Simulation summary

When LaMg2Ge2 (I4/mmm) is calculated with DFT-r2SCAN, the ΔE_f is -0.63 eV/atom.
We ran DFT-r2SCAN on LaMgIrSi2 (I-4m2) and found that its nearest-neighbour Si–Si distance is 2.47 angstrom, its nearest-neighbour Ir–Si distance is 2.54 angstrom, its nearest-neighbour Mg–Si distance is 2.54 angstrom and its nearest-neighbour La–Si distance is 3.19 angstrom.
We ran r2SCAN+U shifted to the HSE06 gap on K2U(PO4)2 (P-3) and found that its refractive index n (λ → ∞) is 1.59, its clamped-ion dielectric permittivity ε(∞) is 2.53, its refractive index at 589 nm is 1.61, its birefringence in the long-wavelength limit is 0.010, its Δn at 589 nm is 0.010 and its Abbe value is 53.
When NaLaTc2O8 (I-4) is calculated with DFT-r2SCAN, the energy above hull (E_hull) is 46 meV atom⁻¹, the atomization energy per atom is 5.49 eV/atom and the ρ is 4.87 g/cc.
When SrCaAg2 (P4/mmm) is calculated with DFT-r2SCAN, the real part of the relative permittivity at 633 nm is -2.2 and the optical dielectric constant (imaginary part, 633 nm) is 9.5.
When KGeICl2 (P2_1/m) is calculated with r2SCAN+rVV10 shifted to the HSE06 gap, the n(589 nm, E ⊥ ab) is 1.90, the n (E ∥ b, λ = 589 nm) is 1.98 and the refractive index n_a at 589 nm is 2.77.
When MgPdZn2Ga (Cmcm) is calculated with DFT-r2SCAN, the occupation n_4p per Ga atom is 3.1 and the occupied Ga 4p band center relative to the Fermi level is -3.25 eV.
When Sc2Ir5SiB2 (P4/mbm) is calculated with DFT-r2SCAN, the Fermi-level DOS including spin-orbit effects is 0.25 per eV per atom and the cohesive energy with SOC is 6.60 eV/atom.
We ran DFT-r2SCAN on HgBeO2 (I-42d) and found that its ρ is 9.28 g/cc.
When CsLa2CuSe3S (Cmcm) is calculated with r2SCAN+rVV10 shifted to the HSE06 gap, the calculated blueshift of the absorption onset from the bandgap is 1.03 eV, the absorption threshold for vertical transitions at α = 10 μm⁻¹ is 3.25 eV, the direct absorption coefficient at 589 nm is 0.33 per μm and the limiting efficiency of a 0.5-micrometre-thick solar cell based on the direct absorption spectrum is 9.4 %.
When GaAlCr2O6 (R3) is calculated with r2SCAN+U, the effective DOS N_v (T = 300 K) is 5e+20 cm⁻³, the separation of the two highest valence bands in the VBM spin channel is 0.05 eV and the energy separation between the spin-up and spin-down valence-band maxima is 1.37 eV.
When Y2SnSe (I4_1/amd) is calculated with r2SCAN+rVV10, the C11 is 167 GPa, the C12 is 19.1 GPa, the C13 is 18.4 GPa, the C33 is 162 GPa, the C44 is 26.9 GPa and the C66 is 31.2 GPa.
We ran DFT-r2SCAN on β-K2SO4-type dibarium silicate and found that its hydrostatic pressure coefficient of the energy gap is 39.9 meV/GPa, its calculated band gap volume deformation potential is -3.16 eV, its calculated rate of change of the minimum vertical gap with the natural logarithm of volume is -3.19 eV and its bulk modulus of elasticity is 79.1 GPa.
We ran DFT-r2SCAN on SrAu5Sn2 (Immm) and found that its D(E_F) is 0.34 per eV per atom.
When Sc6As2Se3S (C2/m) is calculated with DFT-r2SCAN, the mean Sc Bader volume is 11.2 Å³, the mean As Bader volume is 29.3 Å³, the mean Se Bader volume is 29.5 Å³ and the mean S Bader volume is 25.6 Å³.
When Ta4VMo (P4/mmm) is calculated with DFT-r2SCAN, the nearest-neighbour Ta–V distance is 2.75 angstrom and the nearest-neighbour Ta–Mo distance is 2.78 angstrom.